First-principles data

Task: estimate the r²SCAN result for a Zn atom (bonded to 4 O; 3.45 Å from the defect) at interstitial H (charge +1; as a hydroxyl; nearest metals Zn at 2.4 Å, Zn at 2.5 Å, Zn at 2.5 Å, Zn at 2.6 Å and Zn at 2.6 Å) in amorphous gallium zinc oxide with an atomic Ga:Zn ratio of 1:5 (remark: such values missed their lab check; a learned potential made the glass).
Answer: zinc-67 quadrupolar coupling C_Q 30.1 MHz and asymmetry parameter of the nuclear quadrupole interaction 0.36